At the r²SCAN + Boltzmann transport with a constant mean free path level, CaPd2Si2 (space group I4/mmm) (r2SCAN-optimized geometry) (remark: this method missed its lab check; the bands' parts of the mean Hall coefficient nearly cancel, so unequal scattering could change even its sign) shows an apparent charge-carrier density from the modulus of the mean Hall constant at 295 K of 13.2 ×10²² cm⁻³ and a Hall mobility μ_H at 295 K per nanometer of mean free path of 0.427 cm² V⁻¹ s⁻¹.
At the HSE06 at r²SCAN's lattice level, B on the Si site neighboring N on the O site in alpha-quartz silicon dioxide (space group P3221) (charge +1, C1 symmetry, local vibrational mode: the 3rd highest of 3, shared by the defect's N and B, in a phonon gap) (remark: its lab check passed, but had no case like this) shows a harmonic wavenumber of 1014 cm-1.
At the HSE06 ΔSCF on r²SCAN+rVV10 geometries level, a C atom (in C2H5S; bonded to 2 H, C and S) of reacted EtSH (split into C2H5S (on N and Si) and H (on Si)) on pristine (0001) facet of β-phase Si3N4 (adsorbed at an areal density of 0.67/nm²) (remark: not checked against measurements; the surface is metastable, as it has a lower form; other products may be lower) shows a core-level C 1s binding-energy shift (relative to C bonded to 2 H, C and S in gaseous EtSH) of -0.54 eV.
At the r²SCAN level, N on the Se site neighboring Nb on the W site in 2H-tungsten diselenide (space group P63/mmc) (2H polytype, at the measured lattice, charge 0, Cs symmetry, local vibrational mode: the 2nd highest of 3, mainly a stretch of Nb-N) shows a change in harmonic vibrational frequency on ¹⁵N labelling of the ¹⁴N atom of the defect of -18.3 cm-1.
At the transition-state theory on rev-vdW-DF2//r²SCAN+rVV10 level, H2 adsorbed on amorphous Al2O3 with 7.2 OH per nm², carrying the product of Mo(cht)(CO)3 → Mo(cht)(CO)2* + CO (10 Pa gas pressure, 1.11 nm² cell) (remark: not checked against measurements; one patch of a glass that a learned potential made; the slab has a lower form) shows a log10(equilibrium coverage) of the molecularly adsorbed species at 250 °C, as a fraction of sites and with reactions neglected of -7.8.
At the r²SCAN level, polar orthorhombic (Pca21) Hf0.5Zr0.5O2 with Er on 12.5% of the cation sites and compensating vacancies on 3.12% of the O sites (stress-free, one quasi-random Hf14Zr14Er4O62 cell) (remark: not checked against measurements) shows a lattice parameter a of 5.270 Å, a lattice constant b of 5.087 Å and a c-axis lattice constant of 5.136 Å.
According to rev-vdW-DF2//r²SCAN+rVV10, the reaction Ge2H6 → GeH2(GeH3)* + H* (opening one of the surface's Si-Si bonds) on 2×1-reconstructed Si(100) with both atoms of each dimer terminated by one Cl apiece (in-plane cell area 1.18 nm²) (remark: not checked against measurements) has an energy of the adsorbed products relative to the separated reactants of 0.52 eV.
At the r²SCAN level, interstitial N at the coincidence interface of tetragonal MoSi2(110) with Ti-terminated TiN(111) (one solute per 0.71 nm² of interface, lattice-matched at 4:9 surface cells with a 0.1° twist, mismatch strain of 0.9% and 0.6% taken up by TiN) (remark: not checked against measurements; an idealized interface, with no sites tried inside the TiN; the conductor would break within itself first) shows an E_seg^FS, interstitial solute from bulk MoSi2 to the MoSi2 fracture surface (negative = bound) of -4.69 eV.
According to r²SCAN+rVV10, AlHMe2 adsorbed on bare CoSi2(111), ending in a Si-Co-Si trilayer (coverage 0.91 per nm², intact) (remark: not checked against measurements; counts from the monomer, though the vapour can be largely dimers; at best metastable, as a reacted form is lower in r2SCAN+rVV10) has an E_ads (negative for stable adsorption) of -0.31 eV.
According to r²SCAN, the V_Nb–H complex in diniobium nitride (space group P-31m) (H with 3 Nb and 1 N neighbors) has a H Bader charge of -0.50 e and a V_Bader(H) of 6.0 Å^3.
At the r²SCAN on r²SCAN+rVV10 geometries level, 2H-WS2 (P63/mmc) with V on 12.5% of the W sites (2.3×10²¹ cm⁻³) (bulk layered crystal, periodic array of neutral dopants, at the undoped r2SCAN+rVV10 lattice, no spin-orbit coupling) (remark: not checked against measurements) shows a Fermi level position below the valence band maximum of the undoped host at the same hole concentration with a jellium background of 0.725 eV.
At the r²SCAN level, Lu4Ni13C4 (space group Cmmm) (r2SCAN-optimized geometry with lattice parameters c < a < b) shows a G/A (ballistic) across (001) of 0.265 ×10¹⁵ S/m², a G/A (ballistic) across (100) of 0.282 ×10¹⁵ S/m², a G/A (ballistic) across (010) of 0.303 ×10¹⁵ S/m², a G/A (ballistic) across (110) of 0.316 ×10¹⁵ S/m², a G/A (ballistic) across (101) of 0.271 ×10¹⁵ S/m² and a G/A (ballistic) across (011) of 0.282 ×10¹⁵ S/m².
According to optB88-vdW//rev-vdW-DF2, SiHCl3* dissociation to SiCl3* + H* at the (211) surface of rhodium (remark: the same calculation in rev-vdW-DF2 missed its lab check; it probably has a faster way to split; further bonds break past the saddle) has an E_a from the adsorbed reactant of 0.12 eV and an E_TS relative to the gas-phase reactant of -0.85 eV.
At the ωB97M-V//ωB97X-D3(BJ) level, the splitting of In(SiH3)3⁺ in vacuum into neutral In(SiH3)2 and the SiH3 cation (remark: not checked against measurements) shows an energy of dissociation at 0 K of 2.62 eV.
According to DFT-LDA, tetragonal (P42/nmc) ZrO2 with Ca on 3.12% of the cation sites and compensating vacancies on 1.56% of the O sites (clamped to the polar phase's (001) plane at -3% biaxial strain, in its own lowest orientation, one quasi-random Zr31CaO63 cell) (remark: not checked against measurements) has a calculated E_g (counting any defect levels) of 3.79 eV.
At the LAK on r²SCAN geometries level, a Ga atom (neighbours O at 1.87, 1.88, 1.89, 1.94 and 2.11 Å; nearest metal Ga at 2.92 Å; 3.05 Å from the defect) at interstitial H (charge 0; as H on metal; nearest metals Ga at 1.7 Å, Ga at 2.7 Å, In at 2.9 Å, Ga at 3.0 Å and Ga at 3.1 Å) in amorphous In-Ga-Zn-O (In:Ga:Zn = 1:2:1) (remark: a learned potential made the glass; the isotropic part lacks core polarization; this form is never the stable one in HSE06) shows a ⁶⁹Ga isotropic HFC constant of -12.1 MHz, a smallest-magnitude principal value of the ⁶⁹Ga hyperfine tensor of -10.6 MHz, an intermediate-magnitude principal value of the ⁶⁹Ga hyperfine tensor of -12.5 MHz and a largest-magnitude ⁶⁹Ga A-tensor principal component of -13.2 MHz.